When CsInRuH6 (space group P312) is calculated with LDA (remark: without LO-TO splitting), the highest optical phonon frequency at Γ is 1985 cm⁻¹.

When ordered In0.5Ga2.5BP4 (space group R3m, No. 160) is calculated with PBEsol (remark: without LO-TO splitting), the highest optical phonon frequency at Γ is 710 cm⁻¹.

When KNa2VO4 (space group I-42m, No. 121) is calculated with PBEsol (remark: without LO-TO splitting), the highest optical phonon frequency at Γ is 816 cm⁻¹.

When InTeS (space group Cmcm, No. 63) (at a pressure of 4.5 GPa) is calculated with HISS (remark: without LO-TO splitting), the highest optical phonon frequency at Γ is 277 cm⁻¹.

When Nb4Co3Ir (space group I4/mmm) (-1.5% uniaxial strain along [110]) is calculated with r2SCAN (remark: without LO-TO splitting), the highest optical phonon frequency at Γ is 274 cm⁻¹.

We ran r2SCAN on In2Ga4AlP7 (space group Imm2, No. 44) (-1% uniaxial deformation along [100]) (remark: without LO-TO splitting) and found that its highest optical phonon frequency at Γ is 456 cm⁻¹.

We ran r²SCAN+D3(BJ) on ordered Zr0.5Ti0.5Te2 (space group P2/m, No. 10) ((100) biaxial strain, ε_∥ = +2.4%, ε_⊥ = 0) (remark: without LO-TO splitting) and found that its highest optical phonon frequency at Γ is 235 cm⁻¹.

We ran PET-MAD-S 1.6+D3(BJ) (machine-learned potential) on Bi2S2Se (space group R-3m) (remark: without LO-TO splitting) and found that its highest optical phonon frequency at Γ is 262 cm⁻¹.

When ordered In0.75Al0.25Sb0.5As0.5 (space group R3m, No. 160) ((0001) biaxial strain, ε_∥ = +2.4%, ε_⊥ = 0) is calculated with MACE-MPA-0 (machine-learned potential) (remark: without LO-TO splitting), the highest optical phonon frequency at Γ is 294 cm⁻¹.

When FePdCu2 (space group P4mm, No. 99) (+1% uniaxial deformation along [100]) is calculated with MACE-MPA-0 (machine-learned potential) (remark: without LO-TO splitting), the highest optical phonon frequency at Γ is 227 cm⁻¹.

We ran r²SCAN+D3(BJ) on HfSnSe2Te2 (space group P-3m1, No. 164) (-3.6% uniaxial deformation along [0001]) (remark: without LO-TO splitting) and found that its highest optical phonon frequency at Γ is 243 cm⁻¹.

We ran PET-OMat-S+D3(BJ) (machine-learned potential) on HgZn5S3Se3 (space group P3m1, No. 156) (remark: without LO-TO splitting) and found that its highest optical phonon frequency at Γ is 331 cm⁻¹.